First-principles data

Task: estimate the optB88-vdW//r2SCAN+rVV10 result for the reaction O-[C5H13O2Si]* + MoCl5 → O-MoCl4* + [C5H13O2Si]Cl at a full inhibitor layer of trimethoxy(propyl)silane (bound by Si(nPr)(OMe)3 + H* → SiC5H13O2* + CH4O; 1.6 per nm²), less one molecule per cell, on a-Ta2O5 (4.7 OH/nm²) (slab cell with a surface area of 1.27 nm²) (remark: not checked against measurements; one patch of a glass that a learned potential made; other bonds change too; the slab has a lower form).
Answer: reaction energy to the adsorbed products, relative to the separated reactants -0.81 eV and overall energy change of reaction from isolated reactants to isolated products 0.26 eV

Task: estimate the r2SCAN+rVV10 result for the reaction HfCl4 → HfCl3* + Cl* at a full inhibitor layer of pinacolborane (bound by HBpin → BC6H12O2* + ½ H2; 2.7 per nm²), less one molecule per cell, on clean W(110) (slab cell with a surface area of 1.48 nm²) (remark: the inhibitors move aside, over an unknown barrier).
Answer: d(Hf–Cl) of the reacting pair at the TS 2.83 Å and d(Cl–W) of the reacting pair at the TS 2.88 Å

Task: estimate the HSE06-D3(BJ)//r2SCAN+rVV10 result for H2 adsorbed on amorphous TiO2 with an OH density of 4.1 nm⁻² and an adsorbed O-Mo(CO)3(cht·H)* left by O-H* + Mo(cht)(CO)3 (slab cell with a surface area of 1.46 nm²) (remark: not checked against measurements; one patch of a glass that a learned potential made).
Answer: energy of molecular adsorption, with negative values meaning bound -0.13 eV

Q: What does transition-state theory on rev-vdW-DF2//r2SCAN+rVV10 give for the reaction Ru(C5H5)* + H2 → RuH(C5H5)* + H* (with that H on an atom that held the fragment) on amorphous Al2O3 with 7.2 OH per nm² after RuCp2 chemisorption by O-H* + RuCp2 → O-Ru(C5H5)* + CpH (1.11 nm² supercell, gas pressure 10 Pa) (remark: not checked against measurements; one patch of a glass that a learned potential made; the slab has a lower form)?
A: The base-10 logarithm of the reverse rate coefficient in s⁻¹ at 250 °C is 8.5.

Q: What does transition-state theory on optB88-vdW//r2SCAN+rVV10 give for the reaction [C7H8N]* + HfCl4 → Cl* + [C7H8N]HfCl3 at a full inhibitor layer of p-toluidine (bound by toluidine + OH* → C7H8N* + H2O; 4.2 per nm²) on a-HfO2 (6.7 OH/nm²) (1.19 nm² supercell, gas pressure 10 Pa) (remark: not checked against measurements; an unconfirmed saddle; one patch of a glass that a learned potential made; with estimated vibrations)?
A: The Arrhenius parameter Ea for the rate constant from the adsorbed state at 250 °C is 1.20 eV, the lg(k/s⁻¹) for the reaction starting from the adsorbed state, 250 °C is -0.5, the base-10 logarithm of the reverse rate coefficient in s⁻¹ at 250 °C is 3.8 and the log10 of the reactive sticking probability at 250 °C is -12.9.

Q: What does transition-state theory on HSE06-D3(BJ)//r2SCAN+rVV10 give for the reaction Ru(dmbd)(CO)2* + H2 → Ru(dmbd)(CO)(H2)* + CO on amorphous MoO3 with 4.1 OH per nm² (a model of molybdenum's native oxide), carrying the product of Ru(dmbd)(CO)3 → Ru(dmbd)(CO)2* + CO (1.46 nm² supercell, gas pressure 10 Pa) (remark: not checked against measurements; from a constrained structure, not a true saddle; its electronic state is in doubt; one patch of a glass that a learned potential made; the precursor's own reaction is doubtful; with estimated vibrations)?
A: The lg(k/s⁻¹) for the reaction starting from the adsorbed state, 250 °C is 2.3.

Task: estimate the transition-state theory on r2SCAN+rVV10 result for tetrakis(dimethylamido)hafnium adsorbed on a full inhibitor layer of butanethiol (bound by BuSH + NH2* → C4H9S* + NH3; 3.4 per nm²), less one molecule per cell, on Si(100)-(2×1):NH2,H (one pair per dimer, NH2 confined to one side of the dimer row) (slab cell with a surface area of 1.18 nm²) (remark: not checked against measurements; with estimated vibrations).
Answer: activation energy for molecular desorption from the Arrhenius equation at 250 °C 0.74 eV, log10 of the attempt frequency for molecular desorption in s⁻¹ at 250 °C 19.1, common logarithm of k_des in s⁻¹ for the molecularly adsorbed species leaving intact at 150 °C 10.3, common logarithm of k_des in s⁻¹ for the molecularly adsorbed species leaving intact at 250 °C 12.0 and common logarithm of k_des in s⁻¹ for the molecularly adsorbed species leaving intact at 350 °C 13.1

Task: estimate the rev-vdW-DF2//r2SCAN+rVV10 result for the reaction HfCp2Me2 → C12H15Hf* + H* (by C-H scission; HfCp2Me2 = bis(cyclopentadienyl)dimethylhafnium) at a full inhibitor layer of bis(dimethylamino)dimethylsilane (bound by SiMe2(NMe2)2 → SiC6H17N2* + ½ H2; 1.9 per nm²) on clean Ru(0001) (slab cell with a surface area of 1.57 nm²) (remark: not checked against measurements; an unconfirmed saddle; the inhibitors move aside, over an unknown barrier).
Answer: transition-state energy referenced to the reactants at infinite separation 1.09 eV, ETS − EIS, with the adsorbed state as initial state (IS) 1.66 eV and ETS(inhibited) − ETS(uninhibited), each at its best site 2.12 eV

Task: estimate the transition-state theory on optB88-vdW//r2SCAN+rVV10 result for the reaction C4H11O3Si* + H2 → Si(nBu)(OH)3 + H* at a full inhibitor layer of butyltrihydroxysilane (bound by Si(nBu)(OH)3 → SiC4H11O3* + ½ H2; 5.6 per nm²) on bare (100) face of TiN (1.78 nm² supercell, gas pressure 10 Pa) (remark: r2SCAN+rVV10 missed its lab check on layers' densities and losses; a higher saddle may lie on the way).
Answer: Arrhenius parameter Ea for the rate constant from the adsorbed state at 250 °C 2.97 eV, lg(k/s⁻¹) for the reaction starting from the adsorbed state, 250 °C -18.8, base-10 logarithm of the reverse rate coefficient in s⁻¹ at 250 °C 10.1 and log10 of the reactive sticking probability at 250 °C -30.6

Q: What does rev-vdW-DF2//r2SCAN+rVV10 give for bis(ethylcyclopentadienyl)ruthenium adsorbed on a full inhibitor layer of butyl(dimethylamino)dimethylsilane (bound by SiMe2(nBu)(NMe2) → SiC8H20N* + ½ H2; 1.3 per nm²), less one molecule per cell, on clean Cu(111) (slab cell with a surface area of 1.48 nm²) (remark: not checked against measurements)?
A: The energy of molecular adsorption, with negative values meaning bound is -0.95 eV.

Q: What does rev-vdW-DF2//r2SCAN+rVV10 give for the reaction Si-H* + HfCp(NMe2)3 → Si-NMe2* + HfH(C5H5)(NMe2)2 (HfCp(NMe2)3 = (cyclopentadienyl)tris(dimethylamido)hafnium) on β-Si3N4(0001) with 6.0 Si-H and 6.0 NH per nm² (1.50 nm² cell) (remark: not checked against measurements)?
A: The reaction energy to the adsorbed products, relative to the separated reactants is -0.48 eV, the overall energy change of reaction from isolated reactants to isolated products is 0.27 eV and the desorption energy of the gaseous by-product is 0.76 eV.

Q: What does HSE06-D3(BJ)//r2SCAN+rVV10 give for the reaction Ge-H* + aniline → Ge-NHPh* + H2 on Ge(100)-(2×1), with one H on each dimer atom (1.28 nm² cell) (remark: r2SCAN+rVV10 missed its lab check on barriers; a lower path may exist)?
A: The ETS − EIS, with the adsorbed state as initial state (IS) is 2.10 eV and the transition-state energy referenced to the reactants at infinite separation is 1.60 eV.

Task: estimate the transition-state theory on r2SCAN+rVV10 result for MoO2Cl2 adsorbed on a full inhibitor layer of (dimethylamino)trimethylsilane (bound by SiMe3(NMe2) + H* → SiC3H9* + C2H7N; 2.8 per nm²), less one molecule per cell, on hydroxylated w-ZnO(0001) with 5.6 bridging OH nm⁻² (slab cell with a surface area of 1.44 nm²) (remark: not checked against measurements; the polar slab has an unscreened field; with estimated vibrations).
Answer: activation energy for molecular desorption from the Arrhenius equation at 400 °C 2.30 eV, log10 of the attempt frequency for molecular desorption in s⁻¹ at 400 °C 18.6, common logarithm of k_des in s⁻¹ for the molecularly adsorbed species leaving intact at 250 °C -3.6, common logarithm of k_des in s⁻¹ for the molecularly adsorbed species leaving intact at 400 °C 1.4 and common logarithm of k_des in s⁻¹ for the molecularly adsorbed species leaving intact at 550 °C 4.5

Q: What does transition-state theory on rev-vdW-DF2//r2SCAN+rVV10 give for the reaction Ru(EtCp)2 → C14H17Ru* + H* (by C-H scission, on the surface's metal atoms; Ru(EtCp)2 = bis(ethylcyclopentadienyl)ruthenium) on bare tetragonal W2N(001), of the β-Mo2N type (1.46 nm² cell, gas at 10 Pa) (remark: this method missed its lab check on sticking probabilities; crowded by its periodic images; its electronic state is in doubt; the adsorbed molecule has a nearly broken bond; the slab has a lower form)?
A: The log10 of the net turnover frequency in s⁻¹ at 150 °C, neglecting competing reactions is 4.2, the log10 of the net turnover frequency in s⁻¹ at 250 °C, neglecting competing reactions is 4.1, the log10 of the net turnover frequency in s⁻¹ at 350 °C, neglecting competing reactions is 4.1 and the log10 of the net turnover frequency in s⁻¹ at 450 °C, neglecting competing reactions is 4.1.

Task: estimate the optB88-vdW//r2SCAN+rVV10 result for tricarbonyl(trimethylenemethane)ruthenium adsorbed on a full inhibitor layer of butanal (bound by butanal → C4H7O* + ½ H2; 6.1 per nm²) on clean Co(0001) (slab cell with a surface area of 1.47 nm²) (remark: not checked against measurements).
Answer: energy of molecular adsorption, with negative values meaning bound -0.50 eV

Task: estimate the transition-state theory on optB88-vdW//r2SCAN+rVV10 result for the reaction [C6H6N]* + MoO2Cl2 → Cl* + [C6H6N]MoO2Cl at a full inhibitor layer of aniline (bound by aniline + OH* → C6H6N* + H2O; 3.6 per nm²), less one molecule per cell, on wurtzite-type CoO(0001) surface with a bridging OH coverage of 5.7 nm⁻² (model of the native oxide of Co) (1.40 nm² supercell, gas pressure 10 Pa) (remark: not checked against measurements; an unconfirmed saddle; this method nearly closes the oxide's gap; with estimated vibrations).
Answer: Arrhenius parameter Ea for the rate constant from the adsorbed state at 400 °C 0.55 eV, lg(k/s⁻¹) for the reaction starting from the adsorbed state, 400 °C 9.1, base-10 logarithm of the reverse rate coefficient in s⁻¹ at 400 °C 11.3 and log10 of the reactive sticking probability at 400 °C 0.0